First-principles data

Crystal & Space group & System & Method & Remark & Result \\
\hline
WP & P63mc & (10-10) surface, 10.4 Å film & PBEsol & - & average distance from each atom to its closest neighbor 2.375 Å; height difference between the highest and lowest nuclei in the film 7.919 Å; minimum interatomic distance 2.302 Å \\
Al₃Co & No. 221 & (111)-oriented surface, 10.8 Å thick layer & LDA & - & average distance from each atom to its closest neighbor 2.533 Å; height difference between the highest and lowest nuclei in the film 8.848 Å; minimum interatomic distance 2.467 Å \\
WSTe & No. 160 & 2D sheet, 3 ML & PBE+D3(BJ) & - & average distance from each atom to its closest neighbor 2.524 Å; z_max − z_min of the atomic positions 16.25 Å; mean layer spacing 6.422 Å \\
beta-Ga₂O₃ & No. 12 & (100)-oriented surface, 6.0 Å thick layer & r²SCAN & - & average distance from each atom to its closest neighbor 1.867 Å; height difference between the highest and lowest nuclei in the film 4.090 Å; minimum interatomic distance 1.853 Å \\
LiFeN & P63mc & (11-20) surface, 5.9 Å film & PBEsol & doubtful & average distance from each atom to its closest neighbor 1.824 Å; height difference between the highest and lowest nuclei in the film 4.863 Å; minimum interatomic distance 1.705 Å \\
Ag₂CuSn & No. 59 & (100)-oriented surface, 9.4 Å thick layer & PBE & - & average distance from each atom to its closest neighbor 2.844 Å; height difference between the highest and lowest nuclei in the film 7.300 Å; minimum interatomic distance 2.768 Å \\
α-GeSe & No. 62 & 2D sheet, 2 ML & rev-vdW-DF2 & - & average distance from each atom to its closest neighbor 2.558 Å; z_max − z_min of the atomic positions 8.145 Å; mean layer spacing 5.553 Å \\
MnGa2S4 & R3m & sheet, 1 layer & PBE+D3(BJ) & - & average distance from each atom to its closest neighbor 2.311 Å; z_max − z_min of the atomic positions 9.186 Å; cell length a 3.649 Å \\